Calculated properties

| formula | space group | system | theory | result |
|---|---|---|---|---|
| Y2AuCu | P4/mmm | - | DFT-PBEsol | volume per atom 21.4 Å³/atom |
| molybdenum monocarbide | Cmcm | - | optB88-vdW | density of states N(E) averaged over approximately E<sub>F</sub> ± 0.2 eV 0.519 states/eV per atom; Fermi-surface average of v<sub>F</sub> 5.587 10⁵ m/s |
| WSTe | P-3m1 | +0.8% biaxial strain in the (0001) plane | HSE06+D3(BJ) | computed VBM–CBM gap 0.75 eV |
| AsP | P-3m1 | - | HSE06+D3(BJ) | lowest q = 0 optical phonon frequency ν<sub>opt</sub> (minus sign if imaginary) 52.75 cm^-1 |
| Be<sub>3</sub>Hg<sub>2</sub>MgS<sub>6</sub> | Cm | - | SevenNet-0 (machine-learned potential) | bulk modulus K 63 GPa |
| HgCd<sub>2</sub>MgS<sub>4</sub> | I-42m | +0.5% biaxial strain in the (001) plane | DFT-PBEsol | lowest q = 0 optical phonon frequency ν<sub>opt</sub> (minus sign if imaginary) 42.63 cm^-1 |
| NiCoFe<sub>2</sub> | F222 | - | DFT-r2SCAN | magnetization M 2.04 μB/atom |
| NaGaGeS4 | I-4 | - | vdW-DF3-opt2 | heat of formation -0.78 eV per atom |